| formula | symmetry | method | lattice constant a [angstrom] | lattice parameter c [angstrom] |
|---|---|---|---|---|
| Ge3Si2Sn | P3m1 | DFT-PBEsol | 4.054 | 9.980 |